With DFT-r2SCAN, we obtain for Cu1 Mg1 Pt2 Ti2 Zn2 in P-4m2 a calculated energy gap including spin-orbit interaction of 0.00 eV.
Calculations on Bi1 La2 N1 in P4/nmm with DFT-HSE06 yield a calculated energy gap including spin-orbit interaction of 0.00 eV.
Calculations on Ag1 Se1 Te1 in I4mm with DFT-HSE06 yield a calculated energy gap including spin-orbit interaction of 0.00 eV.
Calculations on Ga2 La1 Pt1 Si1 in I4mm with DFT-r2SCAN yield a calculated energy gap including spin-orbit interaction of 0.00 eV.
With r2SCAN+rVV10, we obtain for Rb2Ag3PaBr12 in R-3m a calculated energy gap including spin-orbit interaction of 0.00 eV.
With DFT-r2SCAN, we obtain for B4 Ir3 Rh3 Sc2 in P2/m a calculated energy gap including spin-orbit interaction of 0.00 eV.
With DFT-r2SCAN, we obtain for Pd9 Sb3 Y2 in C2/c a calculated energy gap including spin-orbit interaction of 0.00 eV.
With DFT-HSE06, we obtain for Rh4 Sn3 Te1 in Pm a calculated energy gap including spin-orbit interaction of 0.00 eV.